{"compound": "cyclo[CH2CH2CH2CH2CH]* → cyclo[CH2CH2CH2CHCH]* + H* on Si-terminated tetragonal MoSi2(112)", "method": "optB88-vdW//rev-vdW-DF2", "remark": "not checked against measurements", "reaction energy (each species adsorbed separately) [eV]": 0.18}
{"compound": "AlCl4* → AlCl3* + Cl* on the Al-terminated Al3Ti(110) surface", "method": "RPBE//rev-vdW-DF2", "remark": "this method puts whole depositions too far uphill", "reaction energy (each species adsorbed separately) [eV]": -0.49}
{"compound": "the reaction Ti(CH3)Cp2* → TiCp2* + CH3* on Si-terminated C54-TiSi2(111)", "method": "rev-vdW-DF2", "remark": "this method puts whole depositions too far uphill", "reaction energy (each species adsorbed separately) [eV]": -0.18}
{"compound": "loss of hydrogen to the surface, cyclo[CH2CH2CH2CH2CH2CH2CH2CH2]* → cyclo[CH2CH2CH2CH2CH2CH2CH2CH]* + H*, on Al-terminated θ-CuAl2(001)", "method": "rev-vdW-DF2", "remark": "not checked against measurements", "reaction energy (each species adsorbed separately) [eV]": 0.36}